clean CoSi₂(111) surface with Si–Co–Si trilayer termination, surface Co atom (bonded to 7 Si, and to O of the adsorbate; 0.5 Å below the adsorbate-free surface's top heavy atom) beside intact adsorbed OH, adsorbate coverage of 0.91 per nm² | PBEsol ΔSCF on r2SCAN+rVV10 geometries (remark: its lab check passed, but had no case like this) | ΔEB(Co 2p3/2) relative to the substrate line -0.33 eV
bare Co(0001), surface Co atom (bonded to 9 Co, and to C of the adsorbate; 0.1 Å above the adsorbate-free surface's top heavy atom; one of 6 alike) beside reacted InMe3 (split into CH3In (on Co) and 2 × CH3 (on Co)), coverage 1.19 per nm² | r2SCAN ΔSCF on r2SCAN+rVV10 geometries (remark: its lab check passed, but had no case like this; other products may be lower; about the mean of a spin-split line) | ΔEB(Co 2p3/2) relative to the substrate line -0.03 eV | initial-state contribution to the Co 2p3/2 core-level shift relative to the substrate peak -0.07 eV | Co 2p3/2 XPS shift due to final-state effects, measured from the substrate's own peak 0.04 eV